DFT results

We ran DFT (r2SCAN) on Rb2Cd3O4 (space group C2/c) and found that its calculated band gap is 1.17 eV.

We ran DFT (r2SCAN) on ScNbIr2Bi2 (space group Pmn21) and found that its energy above hull is 24 meV/atom, its cohesive energy is 5.47 eV/atom, its density is 12.06 g/cm³ and its formation energy with spin-orbit coupling is -0.522 eV/atom.